Task: estimate the AM05 result for Ag5Au3V2 in Amm2.
Answer: net spin moment 0.00 μB/atom

Experimentally, BiFeO3 (perovskite) has a saturation moment per atom of 0.01 μB (in a saturating field, 5 K, weak ferromagnetism of canted antiferromagnet, epitaxial film, SQUID magnetometry).
Q: What does SCAN+rVV10 give for rhombohedral BiFeO3 in R3c (-2% biaxial strain in the (0001) plane)?
A: The net spin moment is 0.00 μB/atom.

Q: What does DFT-HSE06 give for BrCdCl5Fr2Mn in Cm?
A: The net spin moment is 0.50 μB/atom.

Task: estimate the r2SCAN+SOC result for CrNb in Pm-3m (on the lattice of TiNb).
Answer: net spin moment 0.45 μB/atom

Q: What does DFT-r2SCAN give for AgCuF6 in R-3 (+2.4% biaxial strain in the (11-20) plane)?
A: The net spin moment is 0.00 μB/atom.

Q: What does DFT-PBEsol give for Cu2FePd in P4mm (-2% uniaxial strain along [100])?
A: The net spin moment is 0.73 μB/atom.

Q: What does N12 give for F6MnPb in R-3m?
A: The net spin moment is 0.38 μB/atom.

Q: What does LDA+SOC give for AgRh in Pm-3m?
A: The net spin moment is 0.36 μB/atom.

Task: estimate the DFT-PBEsol result for Zr2VAl3 in R-3m.
Answer: net spin moment 0.03 μB/atom

Q: What does DFT-r2SCAN give for Al2NiPt in I-4m2 (on the lattice of NiCuAl2)?
A: The net spin moment is 0.00 μB/atom.

Q: What does DFT-PBEsol give for chi-Co3W (-3% uniaxial strain along [0001], other dimensions held)?
A: The net spin moment is 0.10 μB/atom.

Task: estimate the DFT-HSE06 result for CoCr2O6Sn in R3.
Answer: net spin moment 0.30 μB/atom

Task: estimate the DFT-PBEsol result for Cu2Co2PtMn in P4/mmm.
Answer: net spin moment 1.15 μB/atom

Q: What does DFT-HSE06 give for EuZn in P4/mmm?
A: The net spin moment is 0.00 μB/atom.

Task: estimate the optB86b-vdW result for AlCoNbNi in F-43m (at 1.5 GPa).
Answer: net spin moment 0.19 μB/atom

Task: estimate the DFT-r2SCAN result for CuLiNi4 in P2/m.
Answer: net spin moment 0.40 μB/atom

Task: estimate the AM05 result for Sc2Fe3Ir in R-3m.
Answer: net spin moment 0.80 μB/atom

Q: What does HSEsol give for Ti2CoGa in F-43m (remark: doubtful)?
A: The net spin moment is 0.51 μB/atom.

Q: What does SOGGA give for CoNbO3 in R-3?
A: The net spin moment is 0.00 μB/atom.

Task: estimate the DFT-PBEsol result for O8Sn3V in Immm.
Answer: net spin moment 0.08 μB/atom

Q: What does AM05 give for F6SrV in R-3m?
A: The net spin moment is 0.12 μB/atom.

Task: estimate the PBEsol+SOC result for F2Mn2OSr2Te2 in I4/mmm.
Answer: net spin moment 0.00 μB/atom

Q: What does DFT-HSE06 give for FO4RuSr in C2/m (on the lattice of CaRuO4F)?
A: The net spin moment is 0.14 μB/atom.

Q: What does HLE17 give for S8V3W in P-6m2?
A: The net spin moment is 0.25 μB/atom.

Q: What does DFT-r2SCAN give for MgNiPt2 in Cmmm?
A: The net spin moment is 0.28 μB/atom.

Task: estimate the TM result for Fe5Sn in Cmmm.
Answer: net spin moment 2.07 μB/atom

Q: What does TM give for Fe4RuV in F-43m (remark: doubtful)?
A: The net spin moment is 1.09 μB/atom.

Task: estimate the DFT (LDA) result for AuNNi2Zn in P4/mmm (on the lattice of MgNi2AuN).
Answer: net spin moment 0.00 μB/atom

Q: What does TASK give for ScRuCo2C in P4/mmm (+2% biaxial strain in the (001) plane, other dimensions held)?
A: The net spin moment is 0.34 μB/atom.

Q: What does DFT-PBEsol give for Na2Rh in Fm-3m?
A: The net spin moment is 0.24 μB/atom.

Q: What does PBEsol+SOC give for Pd10TaV in C2/m?
A: The net spin moment is 0.10 μB/atom.

Task: estimate the PBEsol+SOC result for CoCu5 in P4/mmm.
Answer: net spin moment 0.27 μB/atom